First-principles data

compound, system, theory, remark, min. Ir-Ir bond distance [Å], longest Ir–Ir bond length [Å], Ir–Se(ads) bond length [Å]
clean (111) surface of iridium, "surface Ir atom (bonded to 9 Ir, and to Se of the adsorbate; 0.1 Å above the adsorbate-free surface's top heavy atom) beside intact adsorbed H2Se, areal coverage of 0.98 per square nanometer", r2SCAN+rVV10, "at best metastable, as a reacted form is lower", 2.73, 2.74, 2.45